Relaxed structures from a DFT study of Ir at the Σ17 (530)[001] symmetric tilt grain boundary in bcc Mo

They can include metastable forms and reference structures, such as a clean host or a free molecule. Learned potentials proposed many of the starting structures, and made any amorphous part.

A slab (1 Ir and 144 Mo atoms), relaxed in r2SCAN with the first 24 atoms held:
145
Lattice="9.4523 0 0 4.7262 9.186 0 0 0 38.2" pbc="T T F"
Mo 6.023 6.921 17.161
Mo 9.173 6.921 17.161
Mo 12.324 6.921 17.161
Mo 4.504 4.785 17.497
Mo 7.655 4.785 17.497
Mo 10.805 4.785 17.497
Mo 2.467 2.535 18.453
Mo 5.617 2.535 18.453
Mo 8.768 2.535 18.453
Mo 0.922 0.34 18.576
Mo 4.073 0.34 18.576
Mo 7.224 0.34 18.576
Mo 3.309 4.919 19.626
Mo 6.46 4.919 19.626
Mo 9.611 4.919 19.626
Mo 4.865 7.111 19.786
Mo 8.016 7.111 19.786
Mo 11.166 7.111 19.786
Mo 2.136 0.156 20.697
Mo 5.287 0.156 20.697
Mo 8.438 0.156 20.697
Mo 3.657 2.296 21.05
Mo 6.808 2.296 21.05
Mo 9.958 2.296 21.05
Mo 4.354 4.057 6.493
Mo 7.504 4.056 6.493
Mo 10.655 4.056 6.493
Mo 2.773 2.1 6.913
Mo 5.924 2.1 6.913
Mo 9.075 2.1 6.913
Mo 5.922 9.107 7.472
Mo 9.073 9.107 7.471
Mo 12.224 9.107 7.471
Mo 4.345 6.978 7.935
Mo 7.496 6.978 7.935
Mo 10.646 6.978 7.935
Mo 2.772 4.777 8.416
Mo 5.923 4.777 8.416
Mo 9.074 4.777 8.416
Mo 4.348 2.585 9.037
Mo 7.499 2.585 9.037
Mo 10.65 2.585 9.037
Mo 2.77 0.432 9.54
Mo 5.92 0.432 9.54
Mo 9.071 0.432 9.54
Mo 5.922 7.447 10.056
Mo 9.073 7.447 10.056
Mo 12.223 7.447 10.056
Mo 4.35 5.301 10.603
Mo 7.501 5.301 10.603
Mo 10.652 5.301 10.603
Mo 2.771 3.143 11.171
Mo 5.921 3.143 11.171
Mo 9.072 3.143 11.171
Mo 1.195 0.974 11.715
Mo 4.346 0.974 11.715
Mo 7.496 0.974 11.715
Mo 4.346 8.009 12.23
Mo 7.497 8.009 12.23
Mo 10.647 8.009 12.23
Mo 5.925 5.856 12.777
Mo 9.076 5.856 12.777
Mo 12.227 5.856 12.777
Mo 4.348 3.685 13.319
Mo 7.499 3.684 13.319
Mo 10.65 3.685 13.319
Mo 2.765 1.529 13.872
Mo 5.916 1.529 13.872
Mo 9.067 1.529 13.872
Mo 5.919 8.548 14.403
Mo 9.069 8.548 14.403
Mo 12.22 8.548 14.403
Mo 4.372 6.406 14.928
Mo 7.523 6.406 14.928
Mo 10.674 6.406 14.928
Mo 2.801 4.208 15.452
Mo 5.952 4.208 15.453
Mo 9.103 4.208 15.453
Mo 1.131 2.083 16.062
Mo 4.282 2.083 16.062
Mo 7.432 2.083 16.062
Mo 7.426 9.075 16.516
Mo 10.576 9.074 16.516
Mo 13.727 9.074 16.516
Mo 5.073 4.441 21.68
Mo 8.224 4.442 21.683
Mo 11.375 4.442 21.682
Mo 3.503 6.641 22.146
Mo 6.654 6.64 22.145
Mo 9.805 6.639 22.146
Mo 5.165 8.766 22.748
Mo 8.317 8.764 22.743
Mo 11.466 8.763 22.743
Mo 2.01 1.773 23.277
Mo 5.161 1.774 23.281
Mo 8.314 1.774 23.277
Mo 3.561 3.919 23.798
Mo 6.713 3.92 23.799
Mo 9.863 3.917 23.799
Mo 5.135 6.082 24.33
Mo 8.285 6.083 24.333
Mo 11.435 6.083 24.333
Mo 6.716 8.24 24.886
Mo 9.867 8.235 24.883
Mo 13.018 8.241 24.887
Mo 3.568 1.223 25.418
Mo 6.718 1.22 25.418
Mo 9.869 1.229 25.433
Mo 1.988 3.378 25.971
Mo 5.139 3.382 25.977
Mo 8.29 3.378 25.971
Mo 3.562 5.537 26.493
Mo 6.713 5.538 26.495
Mo 9.864 5.524 26.494
Mo 5.138 7.695 27.028
Mo 8.288 7.697 27.036
Mo 11.44 7.696 27.035
Mo 1.996 0.676 27.604
Mo 5.143 0.664 27.581
Mo 8.288 0.677 27.604
Mo 3.573 2.822 28.123
Mo 6.705 2.822 28.125
Mo 9.865 2.829 28.174
Mo 5.135 5.002 28.672
Mo 8.286 4.978 28.671
Mo 11.439 4.977 28.671
Mo 9.867 7.121 29.161
Mo 6.718 7.159 29.186
Mo 13.016 7.159 29.184
Mo 0.413 0.124 29.725
Mo 3.571 0.145 29.778
Mo 6.708 0.144 29.778
Mo 5.139 2.344 30.239
Mo 2.071 2.352 30.321
Mo 8.204 2.354 30.325
Mo 3.568 4.461 30.728
Mo 6.713 4.463 30.727
Mo 9.866 4.464 30.808
Mo 8.313 6.636 31.294
Mo 11.425 6.635 31.291
Mo 5.147 6.727 31.322
Mo 9.871 8.576 31.727
Mo 6.726 8.65 31.774
Mo 13.015 8.646 31.772
Ir 9.869 1.575 32.033

A slab (1 Ir and 143 Mo atoms), relaxed in r2SCAN with the first 24 atoms held:
144
Lattice="9.4523 0 0 4.7262 9.186 0 0 0 38.2" pbc="T T F"
Mo 6.023 6.921 17.161
Mo 9.173 6.921 17.161
Mo 12.324 6.921 17.161
Mo 4.504 4.785 17.497
Mo 7.655 4.785 17.497
Mo 10.805 4.785 17.497
Mo 2.467 2.535 18.453
Mo 5.617 2.535 18.453
Mo 8.768 2.535 18.453
Mo 0.922 0.34 18.576
Mo 4.073 0.34 18.576
Mo 7.224 0.34 18.576
Mo 3.309 4.919 19.626
Mo 6.46 4.919 19.626
Mo 9.611 4.919 19.626
Mo 4.865 7.111 19.786
Mo 8.016 7.111 19.786
Mo 11.166 7.111 19.786
Mo 2.136 0.156 20.697
Mo 5.287 0.156 20.697
Mo 8.438 0.156 20.697
Mo 3.657 2.296 21.05
Mo 6.808 2.296 21.05
Mo 9.958 2.296 21.05
Mo 4.352 4.058 6.492
Mo 7.503 4.058 6.492
Mo 10.654 4.058 6.492
Mo 2.772 2.101 6.912
Mo 5.923 2.101 6.912
Mo 9.074 2.101 6.912
Mo 5.921 9.107 7.471
Mo 9.072 9.107 7.471
Mo 12.222 9.107 7.471
Mo 4.344 6.979 7.934
Mo 7.495 6.979 7.934
Mo 10.645 6.979 7.934
Mo 2.771 4.778 8.415
Mo 5.922 4.778 8.415
Mo 9.073 4.778 8.415
Mo 4.347 2.586 9.036
Mo 7.498 2.586 9.036
Mo 10.649 2.586 9.036
Mo 2.768 0.433 9.539
Mo 5.919 0.433 9.539
Mo 9.07 0.433 9.539
Mo 5.921 7.447 10.055
Mo 9.072 7.447 10.055
Mo 12.223 7.447 10.055
Mo 4.349 5.302 10.603
Mo 7.5 5.302 10.603
Mo 10.651 5.302 10.603
Mo 2.77 3.144 11.17
Mo 5.921 3.144 11.17
Mo 9.071 3.144 11.171
Mo 1.194 0.974 11.714
Mo 4.345 0.974 11.714
Mo 7.495 0.974 11.714
Mo 4.345 8.009 12.229
Mo 7.496 8.009 12.229
Mo 10.647 8.009 12.229
Mo 5.925 5.857 12.776
Mo 9.076 5.857 12.776
Mo 12.226 5.857 12.776
Mo 4.347 3.685 13.319
Mo 7.498 3.685 13.319
Mo 10.649 3.685 13.319
Mo 2.765 1.529 13.871
Mo 5.916 1.529 13.871
Mo 9.066 1.529 13.871
Mo 5.918 8.548 14.403
Mo 9.069 8.549 14.403
Mo 12.22 8.548 14.402
Mo 4.372 6.406 14.927
Mo 7.523 6.406 14.928
Mo 10.674 6.406 14.927
Mo 2.802 4.208 15.452
Mo 5.952 4.208 15.452
Mo 9.103 4.208 15.452
Mo 1.131 2.083 16.062
Mo 4.281 2.083 16.062
Mo 7.432 2.083 16.062
Mo 7.425 9.075 16.515
Mo 10.576 9.075 16.515
Mo 13.727 9.075 16.515
Mo 5.074 4.44 21.681
Mo 8.225 4.442 21.682
Mo 11.376 4.442 21.682
Mo 3.506 6.64 22.147
Mo 6.654 6.64 22.145
Mo 9.805 6.639 22.145
Mo 8.314 8.764 22.747
Mo 11.467 8.764 22.748
Mo 5.164 8.769 22.751
Mo 2.01 1.773 23.277
Mo 5.162 1.772 23.277
Mo 8.313 1.773 23.277
Mo 3.561 3.917 23.798
Mo 6.71 3.916 23.797
Mo 9.862 3.916 23.8
Mo 5.133 6.085 24.329
Mo 8.285 6.083 24.333
Mo 11.433 6.082 24.332
Mo 6.717 8.24 24.883
Mo 9.867 8.239 24.884
Mo 13.018 8.241 24.885
Mo 3.568 1.223 25.426
Mo 6.718 1.223 25.427
Mo 9.869 1.227 25.439
Mo 1.986 3.376 25.974
Mo 5.138 3.373 25.972
Mo 8.289 3.377 25.973
Mo 3.57 5.529 26.479
Mo 6.704 5.528 26.478
Mo 9.864 5.526 26.494
Mo 5.138 7.696 27.036
Mo 8.289 7.699 27.033
Mo 11.438 7.698 27.032
Mo 1.99 0.67 27.601
Mo 5.142 0.661 27.605
Mo 8.294 0.671 27.604
Mo 6.717 2.807 28.15
Mo 3.561 2.806 28.151
Mo 9.865 2.826 28.163
Mo 8.253 4.993 28.632
Mo 11.475 4.994 28.634
Mo 5.138 4.98 28.678
Mo 6.718 7.139 29.169
Mo 9.866 7.125 29.175
Mo 13.013 7.139 29.171
Mo 0.414 0.147 29.792
Mo 3.562 0.135 29.785
Mo 6.716 0.136 29.783
Mo 1.987 2.312 30.272
Mo 8.285 2.309 30.275
Mo 5.134 2.351 30.261
Ir 9.865 4.504 30.648
Mo 3.53 4.472 30.707
Mo 6.746 4.47 30.706
Mo 5.141 6.65 31.291
Mo 8.306 6.679 31.333
Mo 11.43 6.681 31.333
Mo 6.723 8.589 31.732
Mo 9.868 8.589 31.734
Mo 13.017 8.589 31.731

A slab (1 Ir and 143 Mo atoms), relaxed in r2SCAN with the first 24 atoms held:
144
Lattice="9.4523 0 0 4.7262 9.186 0 0 0 38.2" pbc="T T F"
Mo 6.023 6.921 17.161
Mo 9.173 6.921 17.161
Mo 12.324 6.921 17.161
Mo 4.504 4.785 17.497
Mo 7.655 4.785 17.497
Mo 10.805 4.785 17.497
Mo 2.467 2.535 18.453
Mo 5.617 2.535 18.453
Mo 8.768 2.535 18.453
Mo 0.922 0.34 18.576
Mo 4.073 0.34 18.576
Mo 7.224 0.34 18.576
Mo 3.309 4.919 19.626
Mo 6.46 4.919 19.626
Mo 9.611 4.919 19.626
Mo 4.865 7.111 19.786
Mo 8.016 7.111 19.786
Mo 11.166 7.111 19.786
Mo 2.136 0.156 20.697
Mo 5.287 0.156 20.697
Mo 8.438 0.156 20.697
Mo 3.657 2.296 21.05
Mo 6.808 2.296 21.05
Mo 9.958 2.296 21.05
Mo 4.353 4.057 6.493
Mo 7.503 4.056 6.492
Mo 10.654 4.056 6.492
Mo 2.772 2.099 6.912
Mo 5.923 2.099 6.912
Mo 9.074 2.099 6.912
Mo 5.921 9.106 7.471
Mo 9.072 9.106 7.471
Mo 12.223 9.106 7.471
Mo 4.344 6.978 7.934
Mo 7.495 6.978 7.934
Mo 10.646 6.978 7.934
Mo 2.771 4.777 8.416
Mo 5.922 4.777 8.416
Mo 9.073 4.777 8.416
Mo 4.348 2.585 9.037
Mo 7.498 2.585 9.037
Mo 10.649 2.585 9.037
Mo 2.769 0.432 9.54
Mo 5.92 0.432 9.54
Mo 9.071 0.432 9.54
Mo 5.921 7.447 10.056
Mo 9.072 7.447 10.055
Mo 12.223 7.447 10.056
Mo 4.35 5.301 10.603
Mo 7.5 5.301 10.603
Mo 10.651 5.301 10.603
Mo 2.77 3.143 11.171
Mo 5.921 3.143 11.171
Mo 9.072 3.143 11.171
Mo 1.194 0.973 11.714
Mo 4.345 0.973 11.714
Mo 7.496 0.973 11.714
Mo 4.345 8.009 12.23
Mo 7.496 8.009 12.23
Mo 10.647 8.009 12.23
Mo 5.925 5.856 12.777
Mo 9.076 5.856 12.777
Mo 12.227 5.856 12.777
Mo 4.348 3.684 13.319
Mo 7.499 3.684 13.319
Mo 10.65 3.684 13.319
Mo 2.765 1.529 13.872
Mo 5.916 1.529 13.872
Mo 9.067 1.529 13.872
Mo 5.919 8.548 14.403
Mo 9.069 8.548 14.403
Mo 12.22 8.548 14.403
Mo 4.372 6.405 14.927
Mo 7.523 6.405 14.927
Mo 10.674 6.405 14.927
Mo 2.801 4.208 15.453
Mo 5.952 4.208 15.453
Mo 9.103 4.208 15.453
Mo 1.131 2.083 16.062
Mo 4.282 2.083 16.062
Mo 7.432 2.083 16.062
Mo 7.426 9.074 16.515
Mo 10.577 9.074 16.515
Mo 13.727 9.074 16.515
Mo 5.074 4.443 21.68
Mo 8.225 4.443 21.681
Mo 11.375 4.442 21.681
Mo 3.503 6.64 22.148
Mo 6.655 6.64 22.149
Mo 9.806 6.641 22.146
Mo 5.165 8.765 22.745
Mo 8.316 8.767 22.747
Mo 11.467 8.768 22.747
Mo 2.011 1.774 23.275
Mo 5.163 1.775 23.274
Mo 8.315 1.775 23.275
Mo 3.561 3.917 23.799
Mo 6.713 3.917 23.799
Mo 9.863 3.923 23.801
Mo 5.134 6.084 24.33
Mo 8.286 6.085 24.331
Mo 11.435 6.086 24.331
Mo 6.717 8.24 24.884
Mo 9.868 8.24 24.885
Mo 13.019 8.24 24.883
Mo 3.57 1.224 25.429
Mo 6.719 1.224 25.428
Mo 9.871 1.226 25.423
Mo 1.989 3.382 25.966
Mo 5.139 3.382 25.97
Mo 8.291 3.382 25.969
Mo 3.565 5.53 26.487
Mo 6.715 5.529 26.486
Mo 9.865 5.536 26.505
Mo 5.139 7.699 27.035
Mo 8.294 7.7 27.042
Mo 11.437 7.702 27.045
Mo 1.984 0.674 27.589
Mo 5.144 0.675 27.596
Mo 8.302 0.671 27.587
Mo 3.568 2.821 28.144
Mo 6.712 2.82 28.143
Mo 9.866 2.819 28.142
Mo 5.138 4.977 28.665
Mo 8.292 4.991 28.665
Mo 11.438 4.99 28.662
Mo 6.715 7.134 29.177
Mo 13.018 7.135 29.178
Mo 9.867 7.164 29.212
Mo 0.415 0.134 29.812
Mo 3.521 0.188 29.751
Mo 6.762 0.191 29.756
Mo 5.136 2.281 30.288
Mo 1.984 2.36 30.257
Mo 8.301 2.352 30.256
Mo 3.581 4.465 30.746
Mo 6.701 4.468 30.742
Mo 9.865 4.477 30.74
Mo 8.255 6.584 31.274
Mo 11.486 6.579 31.268
Mo 5.145 6.657 31.29
Ir 9.871 8.606 31.605
Mo 6.78 8.625 31.703
Mo 12.964 8.631 31.701
